At the GW (G0W0 from r2SCAN) level, tetragonal VTi2O6 (P42/mnm, tetragonal) shows a calculated least direct gap of 1.54 eV, a calculated band gap with spin-orbit coupling of 1.52 eV, a quasiparticle weight at valence top of 0.67 and a quasiparticle weight at conduction bottom of 0.69.
According to DFT (r2SCAN), Ho4FeGa12 (Im-3m) has an electrons per atom (filled shells, Ho 5d) of 2.4, a band centre from the Fermi level (filled shells, Ho 5d) of -2.85 eV, an electrons per atom (filled shells, Fe 3d) of 6.8, a band centre from the Fermi level (filled shells, Fe 3d) of -2.69 eV, an electrons per atom (filled shells, Ga 4s) of 1.1 and a band centre from the Fermi level (filled shells, Ga 4s) of -6.43 eV.
According to DFT (r2SCAN), tetragonal GaHfSc2 (P4/mmm, tetragonal) has a states at Fermi level with spin-orbit coupling of 0.89 per eV per atom.
According to r2SCAN+rVV10, monoclinic AgBaN (C2/m, monoclinic) has a formation energy of -0.44 eV/atom.
At the r2SCAN+rVV10 shifted to the HSE06 gap level, monoclinic GdS2H2Cl (P21/m, monoclinic) shows a refractive index at 589 nm (nearly perpendicular to the bc plane) of 2.18, a refractive index at 589 nm (at 7° from c) of 2.19 and a refractive index at 589 nm (along b) of 2.20.
According to r2SCAN+rVV10 shifted to the HSE06 gap, triclinic CdN4H10S2O8 (P-1, triclinic) has an onset of direct absorption at 1 per μm of 7.03 eV, a calculated onset above band gap of 0.63 eV, an onset of direct absorption at 10 per μm of 8.53 eV, a direct absorption at 589 nm of 0.00 per μm and an efficiency of an ideal solar cell 0.5 μm thick by direct absorption of 0.0 %.
According to r2SCAN shifted to the HSE06 gap, orthorhombic InCu3O6 (Cmmm, orthorhombic) has a refractive index at long wavelengths of 3.06, an electronic permittivity of 9.38, a refractive index at 589 nm of 3.92, a birefringence at long wavelengths of 0.278, a birefringence at 589 nm of 0.282 and an onset of direct absorption at 1 per μm of 1.92 eV.
At the DFT (r2SCAN) level, orthorhombic Ir5Sc2B4 (Fmmm, orthorhombic) shows a unscreened plasma energy of free electrons of 3.40 eV, a least unscreened plasma energy over polarisations of 2.99 eV, a lowest plasmon of 16.14 eV, a sunlight absorbed by an opaque piece of 50 %, a daylight through a 10 nm film of 20 % and a width of hyperbolic range of 0.00 eV.